[HSE] GaBAs2 [No. 160], under 7.5 GPa pressure: volume = 16.9 Å³ per atom
[r²SCAN] HfZrCSb [P-6m2]: lattice constant a = 3.441 Å, lattice constant c = 13.80 Å, density = 9.467 g/cm³, mean distance to the nearest neighbour = 2.486 Å
[SOGGA11] ordered Sc0.5In0.5N [No. 129]: elastic Debye temperature = 649.5 K
[r²SCAN] In4HgSeTe2 [No. 10]: shortest distance from Se to its first shell of neighbours = 2.920 Å, longest distance from Se to its first shell of neighbours = 2.989 Å
[r2SCAN+rVV10+SOC] ZrSn2S2Se4 [No. 12]: energy of formation = -0.82 eV per atom
[PBE0-1/3] CsGaAsH [No. 156]: highest zone-centre vibration of the computed cell = 1676 cm⁻¹
[r²SCAN] cotunnite-type CaCl2 [Pnma]: highest zone-centre vibration of the computed cell = 254.4 cm⁻¹
[PBEsol+DMFT] hafnium vanadium nitride Hf3VN4 [No. 25]: largest lasting moment of a d shell in the paramagnet = 0.490 μB, largest instantaneous moment of a d shell = 1.778 μB, mass enhancement of the quasiparticles = 1.344
[revPBE0] cobalt chromium oxide CoCrO3 [No. 148]: net moment = 0.60 μB per atom
[HSE] wurtzite CdSe [P63mc]: computed smallest direct gap = 1.580 eV [lab value: band gap = 1.7 eV (300 K)]
[r2SCAN+rVV10] MnNi [P4/mmm], on the lattice of MnCu: density of states within about 0.4 eV of the Fermi level = 0.764 states/eV per atom, largest spin moment on one atom = 3.833 μB
[r²SCAN] Nb2FeMn [Fm-3m]: density of states within about 0.2 eV of the Fermi level = 0.711 states/eV per atom, mean Fermi velocity = 3.349 10⁵ m/s, spin polarisation near the Fermi level = 40.02 %, largest spin moment on one atom = 1.827 μB
[WC] Mn3Pb intermetallic [No. 99]: net moment = 0.00 μB per atom
[r2SCAN+D3(BJ)] SnHf2S2Se4 [No. 5]: density = 6.305 g/cm³, mean distance to the nearest neighbour = 2.604 Å, lattice constant a = 6.454 Å, lattice constant b = 11.26 Å, lattice constant c = 6.202 Å, β of the conventional cell = 90.02 °
[GGA-PBEsol] Cd6TeS4Se [No. 8] (remark: doubtful): mean electronic relative permittivity = 6.997, long-wavelength refractive index (mean over directions) = 2.645
[rev-vdW-DF2] barium lead iodide BaPbI [No. 166] (remark: without LO-TO splitting): top optical phonon = 115 cm⁻¹